- bare Mo(110), reaction NMe2* → NMe* + CH3* (ligand's decomposition on a metal; following HNMe2 → NMe2* + H), 1.12 nm² cell: transition-state theory on rev-vdW-DF2//r²SCAN+rVV10 common logarithm of the reaction rate constant over the barrier (s⁻¹) at T = 100 °C -3.5, common logarithm of the reaction rate constant over the barrier (s⁻¹) at T = 200 °C 0.1, common logarithm of the reaction rate constant over the barrier (s⁻¹) at T = 300 °C 2.4, common logarithm of the reaction rate constant over the barrier (s⁻¹) at T = 400 °C 4.0
- Ge(100)-(2×1), with one OH and one H on each dimer, and every OH on the same side of the row, reaction O-H* + Ti(OiPr)4 → O-Ti(OiPr)3* + iPrOH (first ligand exchange), 1.28 nm² cell: transition-state theory on r²SCAN+rVV10 (remark: this method missed its lab check on barriers; crowded by its periodic images; the products lie above the transition state) base-10 logarithm of the rate constant (s⁻¹) at 100 °C, with the adsorbed state as the initial state 9.8, base-10 logarithm of the rate constant (s⁻¹) at 200 °C, with the adsorbed state as the initial state 10.4, base-10 logarithm of the rate constant (s⁻¹) at 300 °C, with the adsorbed state as the initial state 10.8, base-10 logarithm of the rate constant (s⁻¹) at 400 °C, with the adsorbed state as the initial state 11.1
- H-covered Si(001)-2×1, with its top layer of Ge, reaction H* + H* → H2(g) (recombinative desorption) at neighbouring atoms of two dimers in one row (Ge-H and Ge-H), 2.36 nm² surface cell: transition-state theory on rev-vdW-DF2//r²SCAN+rVV10 (remark: r2SCAN+rVV10 missed its lab check on barriers) common logarithm of the reaction rate constant over the barrier (s⁻¹) at T = 400 °C 4.3, common logarithm of the reaction rate constant over the barrier (s⁻¹) at T = 600 °C 6.6, common logarithm of the reaction rate constant over the barrier (s⁻¹) at T = 800 °C 8.1, common logarithm of the reaction rate constant over the barrier (s⁻¹) at T = 1000 °C 9.1
- amorphous SiO2 with 4.1 OH per nm², reaction O-Si(OEt)3* + H2O → O-Si(OH)(OEt)2* + EtOH (co-reactant's ligand exchange; following O-H* + Si(OEt)4 → O-Si(OEt)3* + EtOH; the grafted Si is bonded to one O of the surface), 1.45 nm² cell: transition-state theory on ωB97M-V//r²SCAN+rVV10 with a CCSD(T) cluster correction (remark: r2SCAN+rVV10 missed its lab check on barriers; a higher saddle may lie on the way; a lower path may exist; one patch of a glass that a learned potential made) base-10 logarithm of the rate constant (s⁻¹) at 300 °C, with the adsorbed state as the initial state 0.8, base-10 logarithm of the rate constant (s⁻¹) at 400 °C, with the adsorbed state as the initial state 2.3